formula & system & functional & remark & solute segregation energy, referenced to a substitutional site in bulk Al (negative values favour segregation) [eV] \\
\hline
Si at the Σ19 (331)[1-10] symmetric tilt grain boundary in fcc Al & substituting for Al 3.9 Å from the boundary plane, one solute atom per 0.87 nm² & DFT-r2SCAN & this method missed its lab check & -0.08 \\